First-principles data

Cu3AgAl4O8 [R-3m] | DFT (PBEsol) (remark: doubtful) | hole mass (harmonic mean over directions): 1.023 m_e
Si2Te [Cmcm, #63], ultrathin sheet, 1-layer | r2SCAN meta-GGA | calculated band gap: 0.0 eV
ilmenite SnCdO3 [R-3, #148], neutral vacant cadmium site, calculated in a cell of 40 atoms | HSE06 hybrid DFT | calculated widest gap near the Fermi level: 2.279 eV | calculated gap between filled and empty levels: 0.000 eV | net spin moment of the cell: 2 μB | largest spin moment on one atom: 0.269 μB [experimental value: undoped SnCdO3 (ilmenite, R-3): band gap = 3.07 eV]
BiMoF6 [R-3, #148], neutral molybdenum-on-bismuth antisite, calculated in a cell of 32 atoms | PBEsol+DMFT | largest lasting moment of a d shell in the paramagnet: 2.882 μB | largest instantaneous moment of a d shell: 2.973 μB
ordered Hf0.5Zr0.5SSe [P2/m, #10], neutral vacant hafnium site (next to 2 S and 4 Se), 24-atom supercell, elemental reference states | optB86b-vdW (remark: doubtful: it includes the strain energy of another functional's geometry) | formation energy: 7.1 eV
Ru2Ti3 [P4/mmm, #123], (101) surface, film thickness 6.0 Å | HSEsol | calculated band gap: 0.0 eV
BS2 [P2_1/c, #14], boron-site zinc (site 2 of 2), 1 out of 8 | HSE06+D3(BJ) | calculated widest gap near the Fermi level: 2.235 eV | calculated gap between filled and empty levels: 0.726 eV | net spin moment of the cell: 1 μB | largest spin moment on one atom: 0.325 μB
MoYN3 [Ama2, #40], (100) surface, film thickness 11.2 Å | HSE06 hybrid DFT | electron affinity: 2.6 eV
Mg2AlNb6C3 [Cm] | PET-OMAD-S (machine-learned potential) | bulk modulus: 131 GPa
GaNbTa [Fmm2, #42] | LAK | density of states within about 0.4 eV of the Fermi level: 0.761 states/eV per atom
Al3Fe2Ca [Cmcm, #63], neutral vacant aluminum site (7-fold site), 24-atom supercell, elemental reference states | WC (remark: doubtful: it includes the strain energy of another functional's geometry) | formation energy: 2.8 eV
BiSbSeTe2 [Cm, #8], ultrathin sheet, layer count 2 | vdW-DF | electron effective mass: 0.10 m_e
body-centered cubic Au, (311) surface, film thickness 12.2 Å | DFT-LDA | work function: 5.6 eV [experimental value: Au (Fm-3m): work function = 5.1 eV (approximate)]
Pb2Si3Ge5 [Imm2] | r2SCAN meta-GGA | calculated band gap: 0.0 eV
BaSr2TaN3 [Amm2] | HSE06 hybrid DFT | mean distance from Ba to its 4 nearest neighbours: 2.788 Å
Pd4YP2 [P4_2/mnm, #136], neutral yttrium self-interstitial, 28-atom supercell, elemental reference states | SevenNet-l3i5 (machine-learned potential) (remark: doubtful: the cell, or its vacuum, may be too small for this result) | formation energy: 2.9 eV
Rh2Pt4In7Sn [Pm] | r2SCAN meta-GGA | density of states within about 0.4 eV of the Fermi level: 0.465 states/eV per atom | energy of mixing from RhPt2Sn4 and RhPt2In4 in the R-3m structure: 6.308 meV/atom
Ti3Nb2Ru5 [P2/m], (110) surface, 8.4 Å film | r2SCAN meta-GGA | work function: 3.7 eV
Zn2BeTeSe2 [Cm, #8] | r2SCAN meta-GGA | formation energy: -0.7 eV/atom
H3OBr [R3m, #160], ultrathin sheet, layer count 3 | HSEsol | calculated band gap: 5.2 eV
RhYSb [F-43m, #216] | PBEsol+DMFT | largest lasting moment of a d shell in the paramagnet: 0.077 μB | largest instantaneous moment of a d shell: 1.145 μB | mass enhancement of the quasiparticles: 1.064
TiV5Pd2 [P-4m2] | HSE06 hybrid DFT | density of states within about 0.4 eV of the Fermi level: 0.769 states/eV per atom
ZnCd5S5Se [Cm, #8], sulfur-site arsenic (site 1 of 5), As doping level: 10% | HSE06 hybrid DFT | calculated widest gap near the Fermi level: 1.031 eV | calculated gap between filled and empty levels: 0.000 eV | net spin moment of the cell: 1 μB | largest spin moment on one atom: 0.328 μB
Bi4Y5Se [I4/m, #87], (100) surface, film thickness 4.8 Å | HISS | work function: 3.6 eV